Computed values

[harmonic transition-state theory on r2SCAN+rVV10//rev-vdW-DF2] the reaction Ir(EtCp)(chd)* → Ir(chd)* + (EtCp)* on Ir(111) precovered with 3.7 NH per nm², 1.61 nm² cell, chd: 1,3-cyclohexadiene (remark: the same calculation in rev-vdW-DF2 missed its lab check on clean surfaces' barriers; the layer has a lower arrangement that the search missed; the search may have missed a lower arrangement of the layer; DFT didn't follow the whole path; the saddle is mainly another motion than the bond's breaking; may be too fast, as any rise to the separated fragments isn't counted): log10 of the forward rate constant in s⁻¹ (200 °C) = 4.1, log10 of the forward rate constant in s⁻¹ (300 °C) = 5.4, log10 of the forward rate constant in s⁻¹ (400 °C) = 6.4
[harmonic transition-state theory on rev-vdW-DF2] the reaction CHCHCHCCHCH* → CHCHCCHCHC* + H* on Rh(100) (remark: this method missed its lab check on barriers): log10 of the forward rate constant in s⁻¹ (200 °C) = 8.6, log10 of the forward rate constant in s⁻¹ (300 °C) = 9.5, log10 of the forward rate constant in s⁻¹ (400 °C) = 10.0, log10 of the backward rate constant in s⁻¹ (300 °C, per site at unit coverages) = 6.5
[harmonic transition-state theory on rev-vdW-DF2] reaction Ru(C2H5)Cp(CO)2* → Ru(C2H5)Cp(CO)* + CO* on Ru(0001) precovered with 7.5 CO per nm², cell cross-section 1.59 nm^2 (remark: this method missed its lab check on clean surfaces' barriers; may be too fast, as any rise to the separated fragments isn't counted): log10 of the forward rate constant in s⁻¹ (200 °C) = 10.3, log10 of the forward rate constant in s⁻¹ (300 °C) = 10.8, log10 of the forward rate constant in s⁻¹ (400 °C) = 11.2, log10 of the reaction probability per collision from the gas (300 °C, if the layer doesn't block it) = 0.0
[harmonic transition-state theory on optB88-vdW//rev-vdW-DF2] the reaction MoCp(CO)2(NO)* → MoCp(CO)(NO)* + CO* on Mo(321) precovered with 10.8 NH per nm², 1.67 nm² cell (remark: the same calculation in rev-vdW-DF2 missed its lab check on clean surfaces' barriers; the surface itself rearranges; an adsorbed state may be short-lived; it may split as it lands; the saddle has no imaginary mode on a rigid slab; an earlier saddle may be higher; may be too fast, as any rise to the separated fragments isn't counted): log10 of the forward rate constant in s⁻¹ (200 °C) = 7.9, log10 of the forward rate constant in s⁻¹ (300 °C) = 8.3, log10 of the forward rate constant in s⁻¹ (400 °C) = 8.6
[harmonic transition-state theory on optB88-vdW//rev-vdW-DF2] fluorine abstraction from adsorbed Al(N(CH₃)₂)2F by the aluminum/ruthenium-terminated (110) face of RuAl to leave Al(N(CH₃)₂)2 and F on the surface (remark: the same calculation in rev-vdW-DF2 missed its lab check on barriers): log10 of the forward rate constant in s⁻¹ (200 °C) = 1.6, log10 of the forward rate constant in s⁻¹ (300 °C) = 3.9, log10 of the forward rate constant in s⁻¹ (400 °C) = 5.5, log10 of the backward rate constant in s⁻¹ (300 °C, per site at unit coverages) = 12.5, log10 of the reaction probability per collision from the gas (300 °C) = 0.0
[harmonic transition-state theory on optB88-vdW//rev-vdW-DF2] the reaction SiFI2* → SiI2* + F* on Si-terminated HfSi(210) (axes b < c < a) (remark: the same calculation in rev-vdW-DF2 missed its lab check on barriers): log10 of the forward rate constant in s⁻¹ (200 °C) = 5.7, log10 of the forward rate constant in s⁻¹ (300 °C) = 6.9, log10 of the forward rate constant in s⁻¹ (400 °C) = 7.8, log10 of the backward rate constant in s⁻¹ (300 °C, per site at unit coverages) = 4.8
[harmonic transition-state theory on RPBE//rev-vdW-DF2] reaction Ni(iPr-amd)2* → Ni(iPr-amd)* + iPr-amd* on Al/Ni-terminated NiAl(110), iPr-amd: N,N'-diisopropylacetamidinate (remark: the reactant is unbound in this method, so this means little): log10 of the forward rate constant in s⁻¹ (200 °C) = 10.1, log10 of the forward rate constant in s⁻¹ (300 °C) = 10.6, log10 of the forward rate constant in s⁻¹ (400 °C) = 10.9